Compound	System	Method	Remark	Reactive adsorption energy E$_{ads}$ vs. gas-phase adsorbate (more negative = stronger binding) [eV]
SiMe3(OH) adsorbed on bare Si(100), with buckled dimers (p(2×2))	coverage 0.85 per nm², reacted: split into SiC3H9 (on Si) and OH (on Si), 1 Si-O bond opened	ωB97M-V//r²SCAN+rVV10	the same calculation in r2SCAN+rVV10 missed its lab check; other products may be lower	-2.36
TaF5 adsorbed on bare C54-TiSi2(001)	coverage 0.64 per nm², reacted: split into TaF4 (on Si and Ti) and F (on Ti), 1 Ta-F bond opened	rev-vdW-DF2	not checked against measurements; the thin slab distorts; counts from the monomer, though the vapour can be largely dimers; the surface is metastable, as it has a lower form; other products may be lower	-3.41
MoF$_6$ on fluorinated wurtzite ZnO(10$\bar{1}$0), surface F density 11.9 × 10¹⁴ cm⁻²	coverage 0.75 per nm², reacted: split into MoOF5 (with O from the surface, on Zn) and F (on Zn), 1 Mo-F bond opened	rev-vdW-DF2//r²SCAN+rVV10	not checked against measurements; the surface is metastable, as it has a lower form; other products may be lower	-1.12
tBuCOOH adsorbed on α-cristobalite SiO2(101) with 2.4 OSiMe3 and 2.4 OH per nm²	coverage 0.61 per nm², reacted: C6H13O2 (with CH3 from the surface, on Si)	RPBE-D3//r²SCAN+rVV10	not checked against measurements; one of several forms of this termination; other products may be lower	-0.97
SiH$_2$Cl$_2$ on GaN(0001), top Ga atoms three-quarters OH-terminated and one-quarter H$_2$O-terminated	coverage 0.95 per nm², reacted: split into SiOH3Cl (with OH from the surface, unbound) and Cl (on Ga), 1 Si-Cl bond opened	HSE06-D3//r²SCAN+rVV10	not checked against measurements; the slab has an unscreened polarization field; the surface is metastable, as it has a lower form; other products may be lower	-1.22
Hf(NMe2)4 adsorbed on aminated monoclinic HfO2(001), with 3.8 bridging NH2 and 3.8 bridging OH per nm²	coverage 0.95 per nm², reacted: HfC8H25N4 (with H from the surface, on N and O)	r²SCAN+rVV10	not checked against measurements; the surface is metastable, as it has a lower form; other products may be lower	-2.02
PhSH adsorbed on bare θ-TaN(0001), ending in Ta	coverage 1.12 per nm², reacted: split into C6H5S (on Ta) and H (on Ta), 1 S-H bond opened	vdW-DF2	the same calculation in r2SCAN+rVV10 missed its lab check; the surface is metastable, as it has a lower form; other products may be lower	-4.58
InMe3 adsorbed on Ge(100)-(2×1), with one Cl on each dimer atom	coverage 0.78 per nm², reacted: split into InC2H6Cl (with Cl from the surface, unbound) and CH3 (on Ge), 1 In-C bond opened	HSE06-D3//r²SCAN+rVV10	not checked against measurements; other products may be lower	-1.91
EtCOOH adsorbed on Si0.5Ge0.5(100)-(2×1), with one H on each dimer atom	coverage 0.82 per nm², reacted: C3H7O2 (with H from the surface, on Si)	RPBE-D3//r²SCAN+rVV10	not checked against measurements; one random arrangement of the alloy; other products may be lower	-0.85
SF4 adsorbed on hydroxylated monoclinic ZrO2(-111), with 4.5 bridging OH per nm²	coverage 0.75 per nm², reacted: split into SF3 (on O and Zr) and F (on Zr), 1 S-F bond opened	r²SCAN+rVV10	not checked against measurements; other products may be lower	-1.48
Cl2 adsorbed on bare β-Ga2O3(010)	coverage 0.73 per nm², reacted: split into Cl (on O) and Cl (on Ga), 1 Cl-Cl bond opened	rev-vdW-DF2//r²SCAN+rVV10	not checked against measurements; the surface is metastable, as it has a lower form; other products may be lower	-1.61
Hf(NMe2)4 adsorbed on fluorinated rutile TiO2(110), with 5.2 terminal F and 5.2 bridging F per nm²	coverage 0.87 per nm², reacted: its Hf on 2 F, rearranged, and in the adsorbate 1 Hf-N and 1 C-H bonds opened and 1 N-H and 1 C-N bonds formed	r²SCAN+rVV10	not checked against measurements; electrons probably enter the slab's conduction band, so it's sensitive to the cell and method; depends on the slab's thickness; the surface is metastable, as it has a lower form; other products may be lower	-4.57
SiH2(NHtBu)2 adsorbed on TiN(111), with a full layer of O in the places of the next N	coverage 0.68 per nm², reacted: its Si on 1 O, rearranged, and in the adsorbate 1 Si-H bond opened and 1 N-H bond formed	vdW-DF2	not checked against measurements; an idealized termination; other products may be lower	-1.93
AlHMe2 adsorbed on bare α-Al2O3(0001)	coverage 0.73 per nm², reacted: split into AlCH3 (on O), H (on Al) and CH3 (on Al), 1 Al-H and 1 Al-C bonds opened	ωB97M-V//r²SCAN+rVV10	not checked against measurements; counts from the monomer, though the vapour can be largely dimers	-4.38
InMe3 adsorbed on fluorinated bixbyite In2O3(111), with 10.1 F per nm²	coverage 0.56 per nm², reacted: split into InC2H6 (on F and O) and CH3 (on O), 1 In-C bond opened	r²SCAN+rVV10	not checked against measurements; electrons probably enter the slab's conduction band, so it's sensitive to the cell and method; one of several forms of this termination; other products may be lower	-2.18
NF3 adsorbed on bare AlN(10-10)	coverage 1.08 per nm², reacted: split into N (on N) and 3 × F (on Al), 3 F-N bonds opened	rev-vdW-DF2//r²SCAN+rVV10	not checked against measurements; other products may be lower	-10.17
AlEt3 adsorbed on amorphous InGaZnO4 with 6.9 OH per nm²	coverage 0.86 per nm², reacted: split into AlC4H10 (on O) and C2H5 (on Ga), 1 Al-C bond opened	HSE06-D3//r²SCAN+rVV10	not checked against measurements; one small patch, and a learned potential made the glass; counts from the monomer, though the vapour can be largely dimers; the surface is metastable, as it has a lower form; other products may be lower	-2.62
hexafluoroacetylacetone (enol) adsorbed on amorphous Si2N2O with 1.7 NH2, 3.4 OH and 3.4 NH per nm²	coverage 0.85 per nm², reacted: split into C5HO2F6 (unbound) and H (on N), 1 O-H bond opened	rev-vdW-DF2//r²SCAN+rVV10	not checked against measurements; one small patch, and a learned potential made the glass; the surface is metastable, as it has a lower form; other products may be lower	-0.90
N$_2$O adsorbed on the clean NiSi(010) surface, indexed in the Pnma setting with b shortest	coverage 0.89 per nm², reacted: split into N2 (on Ni) and O (on Si), 1 N-O bond opened	r²SCAN+rVV10	not checked against measurements; the thin slab distorts; the surface is metastable, as it has a lower form; other products may be lower	-4.75
Cl$_2$ adsorbed on Ru(0001) precovered with 1 ML H in fcc hollows	coverage 0.99 per nm², reacted: split into 2 × Cl (on Ru), 1 Cl-Cl bond opened	rev-vdW-DF2	not checked against measurements; other products may be lower	-1.95
MeSO3H adsorbed on W(110), with half a layer of O in threefold hollows (2×1)	coverage 0.88 per nm², reacted: split into CH4SO2 (on W) and O (on W), 1 S-O bond opened	r²SCAN+rVV10	not checked against measurements; other products may be lower	-2.99
SiI4 adsorbed on bare RuAl(110)	coverage 1.00 per nm², reacted: split into SiI (on Ru) and 3 × I (on Ru), 3 I-Si bonds opened	r²SCAN+rVV10	this method missed its lab check; other products may be lower	-7.06
SiH$_4$ on the unhydrogenated diamond(100) (2×1) surface with symmetric C–C dimers	coverage 0.99 per nm², reacted: split into SiH3 (on C) and H (on C), 1 Si-H bond opened	HSE06-D3//r²SCAN+rVV10	the same calculation in r2SCAN+rVV10 missed its lab check; other products may be lower	-4.11
AlH3(NMe3) adsorbed on bare CoSi2(111), ending in a Si-Co-Si trilayer	coverage 0.91 per nm², reacted: split into AlC3H11N (on Co and Si) and H (on Co), 1 Al-H bond opened	rev-vdW-DF2	not checked against measurements; other products may be lower	-2.41
Mn2(CO)10 adsorbed on bare Cu(111)	coverage 0.67 per nm², reacted: split into 2 × MnC5O5 (on Cu), 1 Mn-Mn bond opened	r²SCAN+rVV10	this method missed its lab check; other products may be lower	-2.29
acetic acid adsorbed on bare RuO2(110)	coverage 0.85 per nm², reacted: split into C2H3O2 (on Ru) and H (on O), 1 O-H bond opened	rev-vdW-DF2	the same calculation in r2SCAN+rVV10 missed its lab check; other products may be lower	-2.65
HF* on hexagonal La$_2$O$_3$(0001) hydroxylated to 10.0 OH per nm²	coverage 0.83 per nm², reacted: split into F (on La) and H (on O), 1 F-H bond opened	rev-vdW-DF2//r²SCAN+rVV10	not checked against measurements; one of several forms of this termination; the surface is metastable, as it has a lower form; other products may be lower	-1.62
Mo(110) with adsorbed H$_2$ and no other surface species or termination layer	coverage 0.89 per nm², reacted: split into 2 × H (on Mo), 1 H-H bond opened	r²SCAN+rVV10	this method missed its lab check; other products may be lower	-1.42
SiH$_3$ on O-precovered Ir(111) (quarter monolayer, fcc hollows, 2×2 periodicity)	coverage 0.98 per nm², reacted: split into Si (on Ir and O), OH (with O from the surface, unbound) and 2 × H (on Ir), 3 Si-H bonds opened	RPBE	not checked against measurements; other products may be lower	-5.28
SiHMe3 adsorbed on amorphous Si3N4 with 4.3 NH2 and 4.3 NH per nm²	coverage 0.86 per nm², reacted: split into SiC3H9 (on N) and H (on Si), 1 Si-H bond opened	rev-vdW-DF2//r²SCAN+rVV10	not checked against measurements; one small patch, and a learned potential made the glass; the surface is metastable, as it has a lower form; other products may be lower	-0.63